Simulation summary

When the (311) facet of RbBaScWO₆ in F4̄3m is calculated with DFT-r2SCAN (remark: may be polar), the surface energy is 1.20 J/m2.
When Rh₂SnAs in P2₁/c is calculated with r2SCAN+rVV10, the shear modulus is 73 GPa and the Young's modulus is 190 GPa.
We ran DFT-r2SCAN on AgCr₂As₂S₄ in R3̄m (remark: the magnetic order is undecided) and found that its net magnetic moment is 0.61 μB/atom.
When the (0001) facet of CsYO₂ in P6₃/mmc is calculated with r2SCAN+rVV10, the semilocal ionisation energy is 2.04 eV and the semilocal electron affinity is -1.28 eV.
We ran DFT-r2SCAN on Y₂CrO₆ in Pnma and found that its net magnetic moment is 0.00 μB/atom.
When Ge9Se2 in P-3m1 is calculated with r2SCAN+rVV10, the net magnetic moment is 0.00 μB/atom.
When NdFe₄B in P6/mmm is calculated with DFT-r2SCAN, the formation energy is -0.07 eV/atom.
We ran r2SCAN+U on RbBiF₄ in R3̄m and found that its shear modulus is 22 GPa and its Young's modulus is 58 GPa.
We ran r2SCAN+rVV10 on Cu3VTe2Se2 in Cmm2 and found that its net magnetic moment is 0.00 μB/atom.
When the (110) facet of BaMgH₃F in Pnma is calculated with DFT-r2SCAN, the surface energy is 0.22 J/m2.
When the (101̄2) facet of YAg₃Si₂O₇ in P6₃/m is calculated with DFT-r2SCAN (remark: perhaps lowered by a distortion), the surface energy is 1.17 J/m2.
When RbSc₃O₅ in C2/m is calculated with r2SCAN+rVV10, the formation energy is -3.50 eV/atom.
When Pt₃Te₈ in R3̄ is calculated with DFT-r2SCAN, the net magnetic moment is 0.00 μB/atom.
We ran r2SCAN+rVV10 on K₂Ca₆As in P3̄m1 and found that its formation energy is -0.27 eV/atom.
We ran DFT-r2SCAN on Gd₃GaO in Pm3̄m and found that its density is 8.61 g/cm³, its energy above competing phases is 55 meV/atom, its cohesive energy is 5.03 eV/atom and its states at Fermi level is 0.41 per eV per atom.
We ran DFT-r2SCAN on In2Cr3O12 in P21/c and found that its volume is 15.8 Å³/atom.
When LiSn2O3(OH)3 in Cm (scheme: MBD-FI, parts: layers) is calculated with HSE06+MBD-FI (on r2SCAN+rVV10's structures) (remark: unreliable with an alkali metal), the exfoliation energy in HSE06+MBD-FI is 88.5 meV/Å².
We ran DFT-HSE06 on Cu₂GaAlO₄ in Pc and found that its net magnetic moment is 0.00 μB/atom.
When Sr7Si21N32 in Pm is calculated with DFT-r2SCAN, the net magnetic moment is 0.00 μB/atom.
When LiMgAl₄V₆O₁₆ in R3̄m is calculated with DFT-r2SCAN, the volume is 9.8 Å³/atom.
When the (311) facet of Ba₂GaNbO₆ in Fm3̄m is calculated with DFT-r2SCAN, the ionization energy is 5.06 eV.
We ran HSE06, as a correction to r2SCAN+rVV10 on the (100) facet of AlTi₄Ge₂AsO₁₆ in Cmmm and found that its ionisation energy by HSE06 is 8.57 eV and its electron affinity by HSE06 at the most stable face is 5.66 eV.
We ran DFT-r2SCAN on Ga₂IrO₆ in Pnnm and found that its net magnetic moment is 0.00 μB/atom.
We ran r2SCAN+rVV10 on BaLa₇As₆SeS in Pmmm and found that its net magnetic moment is 0.00 μB/atom.
When Cu₂ThUN₂Se₂ in Pmma is calculated with DFT-HSE06, the formation energy is -1.40 eV/atom.
When BaLa₂O₄ in Fd3̄m is calculated with DFT-HSE06, the net magnetic moment is 0.00 μB/atom.
When Cu2Mg10Zn13Te24 in Pm is calculated with DFT-r2SCAN, the formation energy is -0.71 eV/atom.
We ran DFT-r2SCAN on RbAlTaO₃F₃ in I2₁2₁2₁ and found that its formation energy is -3.37 eV/atom.
When GeNb₂Te₄ in P1̄ is calculated with r2SCAN+rVV10, the volume is 26.4 Å³/atom.
We ran the study of doping limits (r2SCAN, against HSE06's band edges) on Ba₃Sr₃Sc₂Ir₂O₁₂ in R32 and found that its n-type doping limit below the conduction-band bottom is 2.26 eV.
When Bi₄MgO₈ in P1̄ is calculated with HSE06 with spin-orbit coupling, the excess of the least direct gap over the band gap by HSE06 with spin-orbit coupling is 0.14 eV and the narrowing of HSE06's band gap by spin-orbit coupling is 0.03 eV.
We ran DFT-r2SCAN on IrBH in P4/nmm and found that its volume is 12.4 Å³/atom.